Calculations on a Bh-ordered CoPt(11-20) slab (5.4 Å slab) with LDA (remark: doubtful: it includes the strain energy of another functional's geometry) yield a specific surface energy of 2.59 J m-2. With PET-OMat-S (machine-learned potential), we obtain for the (100) surface of tetragonal hafnium nickel silicide (HfNi2Si2) (space group No. 139) (3.8 Å slab) a specific surface energy of 1.98 J m-2. With PBEsol, we obtain for the (001) surface of rock-salt NbC (space group Fm-3m) (6.7 Å film) a specific surface energy of 1.72 J m-2. Measurements on NbC (Fm-3m) find a mean surface energy of 2.35 J/m². With LDA, we obtain for the (100) surface of WNb (space group Cmmm) (11.2 Å film) a specific surface energy of 3.77 J m-2.